Computed values

Crystal & Symmetry & Case & Method & Result \\
\hline
ZrGeO4 & I-4m2 & +4.5% biaxial strain in the (110) plane, other dimensions held & PBEsol+D3(BJ)-ATM & energy relative to the unstrained cell 56.80 meV/atom; mean in-plane stress, positive in tension 15.01 GPa \\
C5 Si3 Ti2 & R3m, rhombohedral & uniaxially strained by +1.6% along [1-100], zero transverse strain & DFT (PBEsol) & energy relative to the unstrained cell 3.216 meV/atom; uniaxial stress, positive in tension 5.736 GPa \\